Q: What does DFT (r2SCAN) give for ScCuSrTe2S (#63)?
A: The Bader volume averaged over Sr sites is 19.5 Å^3, the Bader volume averaged over Cu sites is 14.1 Å^3, the Bader volume averaged over Sc sites is 11.3 Å^3, the Bader volume averaged over Te sites is 39.1 Å^3 and the Bader volume averaged over S sites is 26.5 Å^3.

Task: estimate the DFT (r2SCAN) result for TaWMo6 (P4/mmm).
Answer: Bader volume averaged over Ta sites 14.9 Å^3, Bader volume averaged over W sites 17.1 Å^3 and Bader volume averaged over Mo sites 15.9 Å^3